GGA-PBEsol predicts that a H-on-O substitution in wurtzite BeO (q = -1, H displaced from the lattice site on relaxation, similar to a vacancy–interstitial complex) has a hydrogen–oxygen separation for the 3rd to 4th closest O atoms in the combined coordination environment of H and its starting site of 2.03 Å, a k_stretch(H–O) for the 3rd–4th closest O to H among those adjacent to it or to its initial site of 5.0 eV/Å², a distance r(H–O) to the 5th nearest O (counting atoms neighbouring H or its site before relaxation) of 2.12 Å, a radial force constant for the 5th shortest H–O contact (counting O atoms neighbouring H or its unrelaxed site) of 3.2 eV/Å², a distance r(H–Be) to the 4th–5th closest Be (counting the neighbours of H and those of its starting position) of 2.93 Å and a k_stretch(H–Be) for the 4th–5th closest Be to H among those adjacent to it or to its initial site of 0.1 eV/Å². scalar-relativistic PBE0 predicts that a two-atom system of uncharged C and Au in free space (lowest electronic state found, relative to the separated-atom limit) (remark: not checked against measurements) has a pair potential V(r) at r = 0.2 Å of 7469.9 eV, a pair potential V(r) at r = 0.25 Å of 4608.9 eV, a pair potential V(r) at r = 0.3 Å of 3019.1 eV, a pair potential V(r) at r = 0.35 Å of 2037.5 eV, a pair potential V(r) at r = 0.4 Å of 1416.9 eV and a pair potential V(r) at r = 0.45 Å of 1015.8 eV. GGA-PBEsol gives boron atoms randomly occupying nitrogen lattice sites in Ta2N (space group P-3m1, #164) (c = 12.1/100 per lattice site, or 36% relative to N sites only) a Fermi-level DOS per atom of 0.34 states/(eV atom). RPBE on r2SCAN+rVV10 geometries predicts that single tantalum atom on free-standing monolayer 1H-MoS2 with O in place of both S atoms of one column (remark: the same calculation in r2SCAN+rVV10 missed its lab check; a lower state that displaces an atom of the sheet isn't counted) has a binding energy at the most stable site, relative to the free atom (positive = bound) of 4.43 eV and an energy relative to an adatom on the pristine sheet at its deepest site of -2.12 eV. r2SCAN+rVV10 gives tetragonal (P42/nmc) ZrO2 with Sc on 12.5% of the cation sites and Ta on 12.5% of the cation sites (stress-free, one quasi-random Zr24Sc4Ta4O64 cell) an effective coordination of Sc atoms of 6.3, a mean Sc bond length of 2.155 Å, an effective coordination of Zr atoms of 6.6, a mean Zr bond length of 2.148 Å, an effective coordination of Ta atoms of 5.2 and a mean Ta bond length of 1.973 Å. HSE06+rVV10 on r2SCAN+rVV10 geometries gives one Ru atom on free-standing monolayer InSe with one Se vacancy in the upper face (remark: not checked against measurements; assumes that the spin changes freely; leaving the opening costs more) a through-plane migration barrier across the sheet from the deepest site of 4.04 eV. ωB97M-V//r2SCAN+rVV10 gives Sn(NMe2)4 adsorbed on a free monolayer of MoS2, with one top S in 16 missing (coverage 0.72 × 10¹⁴ cm⁻², molecular state) (remark: not checked against measurements) an adsorption energy, negative when adsorption is favourable of -0.95 eV. HSE06-D3(BJ)//r2SCAN+rVV10 gives (cyclopentadienyl)tris(dimethylamido)hafnium adsorbed on a full inhibitor layer of butyl(dimethylamino)dimethylsilane (bound by SiMe2(nBu)(NMe2) + H* → SiC6H15* + C2H7N; 2.5 per nm²) on a-HfO2 slab with 6.7 surface OH per nm² (1.19 nm² of surface per supercell) (remark: not checked against measurements; one patch of a glass that a learned potential made) an E_ads of the molecule (negative = bound) of -0.82 eV. ωB97M-V//ωB97X-D3(BJ) predicts that the gas-phase dissociation HfOCl2⁺ → HfCl2 + O⁺ (remark: not checked against measurements) has a fragmentation energy at 0 K of 10.58 eV. r²SCAN gives O diffusion along the Σ5 (310)[001] symmetric tilt grain boundary in fcc Rh (remark: this method missed its lab check) an Em(O_i) along [001] of 0.69 eV and an Em(O_i) along [1-30] of 0.71 eV. HSE06 on r2SCAN+rVV10 geometries predicts that polar Pca2₁ HfO2 containing Zn on 9.38% of cation sites together with compensating O-site vacancies on 4.69% of O sites (stress-free, single Hf29Zn3O61 special quasirandom structure, collective polarization reversal through the nonpolar tetragonal intermediate) (remark: not checked against measurements; the tetragonal structure is distorted; the reversed state isn't stable) has an activation energy to reach the tetragonal phase of 15.9 meV per formula unit. r2SCAN+rVV10//rev-vdW-DF2 gives the breakup of surface-bound SiCl3I into surface-bound SiCl2I and Cl fragments on (021)-oriented, Si-terminated C49 TiSi2 (crystal axes chosen so that a < c < b) (remark: not checked against measurements; the surface itself rearranges; a bond is so stretched that an adsorbate may be little more than its pieces) a ΔEr (each adsorbed species calculated separately) of -1.41 eV. transition-state theory on optB88-vdW//r2SCAN+rVV10 predicts that Mo(CO)6 adsorbed on a full inhibitor layer of pyrrole (bound by pyrrole → C4H4N* + ½ H2; 4.7 per nm²) on clean (110) facet of W (1.48 nm² periodic slab, gas held at 10 Pa) (remark: not checked against measurements; with estimated vibrations) has a log10 of the fractional coverage of physisorbed or chemisorbed intact molecules in equilibrium with the gas at 250 °C, not counting reactions of -5.7. B2GP-PLYP-D3(BJ)//ωB97X-D3(BJ) predicts that the gas-phase dissociative electron attachment e⁻ + InCl3(CO) → InCl3⁻ + CO (remark: not checked against measurements) has a thermodynamic threshold (T = 0 K) of -2.05 eV. r2SCAN+rVV10 gives Ce-doped monoclinic HfO2 (P21/c) with 6.25% of cation sites substituted (-1% biaxial strain relative to the polar phase's (001) plane, lowest-energy orientation for this phase, one Hf30Ce2O64 SQS cell) (remark: not checked against measurements) a shortest lattice parameter of the pseudocubic cell of 4.996 Å, an intermediate axis length of the pseudocubic unit cell of 5.199 Å and a longest pseudocubic lattice constant of 5.313 Å. GGA-PBEsol gives a single Co adatom on the Cu(111) surface alloy with 25 at.% Al in the outermost layer (remark: the same calculation in r2SCAN+rVV10 missed its lab check on metal adatoms; the added element's arrangement is assumed) an adsorption energy relative to the free atom (negative = bound) of -3.506 eV. DD-PBE0 on HSE06 geometries predicts that a vacancy of Ga in wurtzite GaN (space group P63mc) (charge 0, spin 3/2, about C3v symmetry, nucleus: Ga with 4 N at 1.91 to 1.97 Å, 1.91 Å from the atom with the most spin, mean of 3 alike) has an e²qQ/h for ⁶⁹Ga of 10.3 MHz and a net spin within the atom's Voronoi cell of -0.004 electrons. LAK gives SrIn (space group Fdd2, #43) (after r2SCAN structural relaxation, unit cell with c < a < b) (remark: its Fermi surface is small, so slight doping could change this greatly) a (ρ₀λ)_a, constant mean free path of 108 ×10⁻¹⁶ Ω m², a b-axis ρ₀λ figure of merit in the constant-mean-free-path approximation of 173 ×10⁻¹⁶ Ω m², a c-axis ρ₀λ figure of merit in the constant-mean-free-path approximation of 240 ×10⁻¹⁶ Ω m² and a resistivity scaling figure of merit ρλ (constant-λ approximation, from orientation-averaged σ) of 156 ×10⁻¹⁶ Ω m². rev-vdW-DF2 predicts that on Ru(0001), the step SiH3OC(CH3)(CHC(CH3)(O))(a) → acac(a) + SiH3(a) (acac: acetylacetonate) (remark: this method missed its lab check; it probably has a faster way to split; only an estimate, as no saddle converged; a reactant or product has no intact minimum) has an apparent activation energy relative to the gas-phase reactant of -3.22 eV. transition-state theory on optB88-vdW//r2SCAN+rVV10 predicts that the reaction O-H* + Ru(tmm)(CO)3 → O-Ru(CO)3(tmm·H)* (Ru(tmm)(CO)3 = tricarbonyl(trimethylenemethane)ruthenium) at a full inhibitor layer of bis(dimethylamino)dimethylsilane (bound by SiMe2(NMe2)2 + H* → SiC4H12N* + C2H7N; 2.0 per nm²) on β-Si3N4(0001) surface terminated with 6.0 OH nm⁻² and 6.0 NH nm⁻² (1.50 nm² periodic slab, gas held at 10 Pa) (remark: not checked against measurements; a structure isn't fully relaxed; from a constrained structure, not a true saddle; the slab has a lower form; with estimated vibrations) has a log10(k/s⁻¹) from the adsorbed state at 250 °C of -25.6. r²SCAN gives C (space group Fd-3m, #227) (relaxed (111)[11-2] shear, constant hydrostatic P = 8 GPa, stress and strain measured from the pressurized state) a stiffness of the softest long-wavelength acoustic mode at a shear strain of 28% of 110.8 GPa. ωB97M(2) with measured sublimation enthalpies predicts that the reaction 2 MoOF4(g) + 3/4 Si2H6(g) → Mo(s) + MoO2F2(g) + 3/2 SiF4(g) + 9/4 H2(g) (remark: the same calculation in ωB97M-V missed its lab check) has a reaction enthalpy at 298 K of -7.50 eV. DD-RSH-CAM predicts that O on As's site in zinc-blende AlAs (space group F-43m) (remark: this method missed its lab check) has a highest stable charge state of 1 e and a lowest value of q among the stable charge states of -1 e. HSE06-D3(BJ)//r2SCAN+rVV10 gives the reaction C6H11* + H2 → C6H12 + H* at a full inhibitor layer of 3-hexyne (bound by hexyne + H* → C6H11*; 3.0 per nm²) on hydroxylated m-ZrO2(-111), bridging OH coverage 4.5 nm⁻² (1.33 nm² of surface per supercell) (remark: r2SCAN+rVV10 missed its lab check on layers' densities and losses; the adsorbed and transition states count from slightly different forms of the surface; the reference surface relaxed to a lower form) a barrier height measured from the adsorbed state of 2.68 eV.